crystal; space group; case; functional; electronic density of states near the Fermi level (within about 0.2 eV) [states/eV per atom]
ordered NiGe₀.₅Si₀.₅; P2₁/m; (010)-oriented surface, film thickness 5.1 Å; DFT (PBEsol); 0.505